DFT results

With GAM, we obtain for cubic spinel Zn2GeO4 (remark: doubtful: it includes the strain energy of another functional's geometry) a formation energy from the elements of -1.34 eV per atom.
Calculations on Li3TaO4 (space group C2/m, No. 12) with HSE06 yield a formation energy from the elements of -2.52 eV per atom.
Calculations on Ba2AlGa3Se8 (space group Pm, No. 6) with PBEsol yield a formation energy from the elements of -1.13 eV per atom.
Calculations on AgHg2AlSe4 (space group I-42m, No. 121) with PET-OMat-S (machine-learned potential) yield a formation energy from the elements of -0.41 eV per atom.
With PBEsol, we obtain for Cu2InAlS4 (space group I-42m, No. 121) a formation energy from the elements of -0.68 eV per atom.
With HSE06, we obtain for ordered Hf0.5Ti0.5Te2 (space group Imma, No. 74) (remark: doubtful: it includes the strain energy of another functional's geometry) a formation energy from the elements of -0.88 eV per atom.
Calculations on Pt9Ag5Au (space group Cm, No. 8) with r²SCAN (remark: doubtful: it includes the strain energy of another functional's geometry) yield a formation energy from the elements of -0.03 eV per atom.
With LAK, we obtain for TiSiO4 (space group P2_1/c, No. 14) (remark: doubtful: it includes the strain energy of another functional's geometry) a formation energy from the elements of -3.04 eV per atom.